Computed values

crystal	method	remark	In contribution to the valence band maximum [%]	Ta contribution to the valence band maximum [%]	O contribution to the valence band maximum [%]
amorphous ternary In-Ta-O oxide, In:Ta = 5:1 by atom count	HSE06	a learned potential made the glass; not checked against measurements	4	0	95